HSE06+BSE gives A-type gadolinium oxide ((10-10) biaxial strain, ε∥ = +1.5%, ε⊥ = 0) (remark: doubtful: the k-points may have missed a band edge, or a crossing of bands) an EX (lowest bright state) of 5.189 eV and a refractive index at 589 nm including excitonic effects of 2.086. In the lab, unstrained Gd2O3 (cubic, Ia-3) shows a refractive index of 1.96 (single crystal, at 589 nm, 298 K).